Crystal, System, Theory, Remark, Result
clean NiSi(010) surface (indexed in Pnma with b as the shortest axis), "Cl atom (bonded to Si of the surface) of reacted GaCl3 (split into Cl2Ga (on Ni and Si) and Cl (on Si)), surface coverage 0.89 nm⁻²", r²SCAN+rVV10, "the thin slab distorts; the surface is metastable, as it has a lower form; other products may be lower", Cl–Si(surf) bond length 2.08 angstrom; Δz above the uppermost heavy atom of the adsorbate-free surface 2.0 angstrom
α-cristobalite SiO2(101) with 2.4 OSiMe3 and 2.4 OH per nm², "Cl atom (bonded to Si of the surface) of reacted Cl2 (split into CH3Cl (with CH3 from the slab, with no bond to the surface) and Cl (on Si)), coverage 0.61 per nm²", r²SCAN+rVV10, one of several forms of this termination; other products may be lower, Cl–Si(surf) bond length 2.07 angstrom; Δz above the uppermost heavy atom of the adsorbate-free surface 0.2 angstrom
(2×2) phase of fcc-site O on Ir(111) at 1/4 ML coverage, "Cl atom (in Cl2Si; bonded to Si) of reacted Si2Cl6 (split into Cl2Si (on Ir and O), Cl3OSi (with O from the slab, on Ir) and Cl (on Ir)), surface coverage 0.98 nm⁻²", r²SCAN+rVV10, other products may be lower, Cl–Si bond length 2.04 angstrom; Δz above the uppermost heavy atom of the adsorbate-free surface 2.5 angstrom
clean TiN(100) surface, "Cl atom (in Cl2HSi; bonded to Si, and to Ti of the surface; one of 2 alike) of reacted SiHCl3 (split into Cl2HSi (on Ti) and Cl (on Ti)), surface coverage 0.86 nm⁻²", r²SCAN+rVV10, other products may be lower, Cl–Si bond length 2.22 angstrom; Cl–Ti(surf) bond length 2.68 angstrom; Δz above the uppermost heavy atom of the adsorbate-free surface 2.6 angstrom
(2×1)-reconstructed Si(100) surface with each dimer atom capped by one Cl, "surface Cl atom (bonded to Si; 0.2 Å below the adsorbate-free surface's top heavy atom) beside reacted Zr(NMe2)4 (split into C6H18ClN3Zr (with Cl from the slab, with no bond to the surface) and C2H6N (on Si)), surface coverage 0.85 nm⁻²", r²SCAN+rVV10, other products may be lower, Cl–Si bond length 2.07 angstrom